Computed values

a rearranged form of bare β-Si3N4(0001), after replacing 4.0 N per nm² by 3 Cl each, 1.50 nm² cell; r2SCAN+rVV10 (remark: a rebuilt layer, which a real surface needn't reach; from a provisional projection); average Cl–Si ICOHP of added Cl bonded to 1 Si: -7.85 eV; mean ICOBI per Cl–Si bond, added Cl with 1 Si neighbours: 0.89